formula	system	functional	remark	incorporation energy per atom at the most stable site (F2 gas reference) [eV]
one fluorine atom introduced into the amorphous Ta75Si25 structure	mean over sampled cells, zero-point vibrations neglected	DFT-r2SCAN	not checked against measurements; a most stable site has a host atom moved to another place, and a lower one may have been missed; a learned potential made the glass	-2.51